Simulation summary

We ran r²SCAN + transition-state theory with r²SCAN vibrations on Si vacancy in MoSi2 (I4/mmm) (remark: this method missed its lab check on diffusion in compounds) and found that its log10 of the defect diffusion coefficient along the c axis in cm²/s at 300 °C is -12.9.